DFT results

1. Sr5CaSi2O10 in P4/mcc: hybrid DFT (HSE06) magnetic moment 0.00 μB/atom